C4NbWZr2 (C2/m), -1.2% uniaxial strain along [100] by r²SCAN => mean atomic volume 11.7 Å3/atom
ordered Sn0.25Ge0.5Si0.25 (Cm), +1.5% uniaxial strain along [100] by r²SCAN => theoretical band-gap energy 0.00 eV